Calculated properties

formula, space group, method, result
Sr16Al24O48TeSe3, F-43m, r2SCAN meta-GGA, ρ 3.24 g/cm^3; E_compound − E_competing phases 3 meV/atom; cohesive energy (E_coh) 6.07 eV/atom
ordered TaGa₁.₅Al₁.₅, P4̄m2, r2SCAN meta-GGA, ρ 8.69 g/cm^3; E_compound − E_competing phases -1 meV/atom; cohesive energy (E_coh) 4.72 eV/atom; N(E_F) 0.13 per eV per atom
TiAg3, Pmmn, r2SCAN meta-GGA, ρ 9.06 g/cm^3; E_compound − E_competing phases 109 meV/atom; cohesive energy (E_coh) 3.24 eV/atom; N(E_F) 0.43 per eV per atom
In₂CuLiTe₄, I4̄, r²SCAN+rVV10, ρ 5.42 g/cm^3; E_compound − E_competing phases 6 meV/atom; cohesive energy (E_coh) 3.17 eV/atom
Tm5S7, C2/m, r2SCAN meta-GGA, ρ 6.81 g/cm^3; E_compound − E_competing phases 7 meV/atom; N(E_F) 0.11 per eV per atom
OsZr₃Ca₈O₁₆, C2/m, r2SCAN meta-GGA, ρ 4.74 g/cm^3; E_compound − E_competing phases 31 meV/atom; cohesive energy (E_coh) 6.30 eV/atom
AgAs₂, C2/c, r2SCAN meta-GGA, ρ 6.54 g/cm^3; cohesive energy (E_coh) 2.83 eV/atom; N(E_F) 0.32 per eV per atom
SnIrCa, Pnma, r2SCAN meta-GGA, ρ 8.86 g/cm^3; cohesive energy (E_coh) 4.80 eV/atom; N(E_F) 0.488 per eV per atom
W₂CaO₆, Pnma, HSE06 hybrid DFT, ρ 7.26 g/cm^3; E_compound − E_competing phases 107 meV/atom
Be15Ge16BiP32, P-4, HSE06 hybrid DFT, ρ 3.63 g/cm^3; E_compound − E_competing phases 57 meV/atom
Pr2PdO4, Cmce, r²SCANh, ρ 7.29 g/cm^3
Mo₂Cu₃O₁₀, P2₁/c, r2SCAN meta-GGA, ρ 4.36 g/cm^3; E_compound − E_competing phases 65 meV/atom; cohesive energy (E_coh) 4.78 eV/atom
Sc2SnSe4, Fd-3m, r²SCAN+rVV10, ρ 4.56 g/cm^3; E_compound − E_competing phases 102 meV/atom; cohesive energy (E_coh) 4.67 eV/atom
ordered Cd₀.₂₅Zn₀.₇₅S, P4̄3m, r2SCAN meta-GGA, ρ 4.34 g/cm^3; E_compound − E_competing phases 18 meV/atom; cohesive energy (E_coh) 3.07 eV/atom
Bi2Sn2Te5, P-3m1, r²SCAN+rVV10, ρ 7.11 g/cm^3; E_compound − E_competing phases 3 meV/atom; cohesive energy (E_coh) 3.00 eV/atom
PdRh2Te6, C2/m, r2SCAN meta-GGA, ρ 7.99 g/cm^3; E_compound − E_competing phases 13 meV/atom; cohesive energy (E_coh) 3.59 eV/atom; N(E_F) 0.38 per eV per atom